Calculated properties

Task: estimate the r2SCAN on HSE06 geometries result for H_i in 4H-SiC (4H polytype, charge 0, spin 1/2, about C3v symmetry, nucleus: C with 4 Si at 1.88 to 1.89 Å, 3.83 Å from the atom with the most spin, mean of 3 alike) (remark: this charge is never the stable one; in a test radical the isotropic part was over 25% off the all-electron value).
Answer: isotropic HFCC for ¹³C 17.2 MHz and dipolar part of the ¹³C hyperfine interaction, (A∥ − A_iso)/2 1.87 MHz